{"formula": "trigonal Al₆Cu₃Rh", "sg": "P3m1", "case": "substitutional Sn on the Al site (site 1 of 6), 1/18 substitution", "xc": "MACE-MPA-0 (machine-learned potential)", "substitutional energy [eV]": 0.85}
{"formula": "tetragonal Ge₂C", "sg": "I4₁/amd", "case": "neutral native Ge interstitial, 30 atoms per supercell", "xc": "GGA-PBEsol", "electronic density of states near the Fermi level (within about 0.4 eV) [states/eV per atom]": 0.184}
{"formula": "tetragonal GaRh₄Ir₂Mo", "sg": "P4/mmm", "xc": "PET-MAD-S 1.6 (machine-learned potential)", "C44 [GPa]": 178.7, "max. Γ phonon freq. (computed cell) [cm-1]": 248.5, "energy of mixing ΔE_mix (reference states: MoRh₆Ga and MoIr₆Ga, both in space group P4/mmm) [meV/atom]": 7.265, "ν_VRH": 0.283, "polycrystalline longitudinal elastic wave velocity v_l [km/s]": 5.436, "transverse acoustic velocity v_T in polycrystalline form [km/s]": 2.989}
{"formula": "cubic MnCrV₂", "sg": "Fm3̄m", "case": "neutral vanadium-on-Cr antisite, 32-atom supercell, referenced to the pure elements", "xc": "SevenNet-l3i5 (machine-learned potential)", "ΔE_f [eV]": 0.39}
{"formula": "monoclinic antimony(III) selenide", "sg": "P2₁/c", "case": "2D slab, layer number N = 1", "experiment": "Sb2Se3 (Pnma): electron affinity = 4.15 eV", "xc": "rVV10", "E_vac − E_CBM [eV]": 3.97}
{"formula": "Ta4GaTe4Se4", "sg": "F-43m", "case": "Pb substituting for Ga, 1 in 4", "xc": "HSE06", "substitutional energy [eV]": 2.06}
{"formula": "tetragonal UPS(100) surface", "sg": "P4/nmm", "case": "thickness t = 5.6 Å", "xc": "HISS", "largest on-site spin moment [μB]": 2.154}
{"formula": "tetragonal PtLa₂N₂(110) surface", "sg": "I4/mmm", "case": "thickness t = 10.5 Å", "xc": "HSE12+SOC", "E_vac − E_CBM [eV]": 2.65}
{"formula": "Rb4CuAu3O8", "sg": "Cm", "xc": "MACE-MPA-0 (machine-learned potential)", "E_f [eV per atom]": -0.98}
{"formula": "cubic AlCuIrMg", "sg": "F4̄3m", "case": "neutral Ir-on-Cu antisite, 32 atoms per supercell", "xc": "GGA-PBEsol", "electronic density of states near the Fermi level (within about 0.4 eV) [states/eV per atom]": 0.374}
{"formula": "VPd", "sg": "P4/mmm", "case": "(110) surface, 7.5 Å film", "xc": "r²SCAN", "remark": "doubtful", "workfunction [eV]": 4.27}
{"formula": "cubic ZnIrTaMg", "sg": "F4̄3m", "case": "substitutional Cu on the Ir site, 1/8 substitution", "xc": "r2SCAN+SOC", "calculated HOMO-LUMO gap [eV]": 0.000}
{"formula": "trigonal potassium pentavanadate", "sg": "P31m", "case": "substitutional S on the O site (site 1 of 4), 1/28 substitution", "xc": "GW (G0W0 from HSE06)", "calculated width of the largest electronic gap close to E_F [eV]": 4.350, "calculated HOMO-LUMO gap [eV]": 4.350}
{"formula": "trigonal PdRh₂Mg₆", "sg": "P3̄m1", "case": "substitutional Ag on the Mg site (next to 3 Mg, 1 Pd and 3 Rh), 1/24 substitution", "xc": "r²SCAN", "a-axis lattice constant [Å]": 4.529, "c [Å]": 8.421, "mean dopant–neighbour distance over the 7 closest atoms [Å]": 2.743, "relative change in volume per atom [%]": -0.578}
{"formula": "orthorhombic Au₃Ba₂Ge", "sg": "Pmm2", "case": "neutral Ba vacancy defect (next to 8 Au and 4 Ge), 24-atom supercell, referenced to the pure elements", "xc": "GGA-PBEsol", "ΔE_f [eV]": 2.95}
{"formula": "monoclinic VMg₂I₆", "sg": "C2/m", "case": "2D slab, layer number N = 1", "xc": "LDA", "magnetization M [μ_B/atom]": 0.33}